## ligand redistribution SnCl₂(g) + SiF₄(g) → SnClF(g) + SiClF₃(g)
ωB97X-D3(BJ) results
Sn–Cl bond distance (reacting bond, first reactant): 2.35 Å
MBO of the reacting Sn–Cl bond in reactant 1: 1.01
Hirshfeld atomic charge on tin in reactant 1: 0.49 e
internuclear distance of the reacting Si–F bond in the second reactant: 1.57 Å
Mayer bond order of the reacting Si-F bond in the second reactant: 1.20
Hirshfeld charge on Si in the second reactant: 0.69 e

## ligand redistribution SnCl₄(g) + BBr₃(g) → SnBrCl₃(g) + BBr₂Cl(g)
ωB97X-D3(BJ) results
Sn–Cl bond distance (reacting bond, first reactant): 2.28 Å
MBO of the reacting Sn–Cl bond in reactant 1: 1.04
Hirshfeld atomic charge on tin in reactant 1: 0.56 e
internuclear distance of the reacting B–Br bond in the second reactant: 1.89 Å
Mayer bond order of the reacting B-Br bond in the second reactant: 1.38
Hirshfeld charge on B in the second reactant: 0.09 e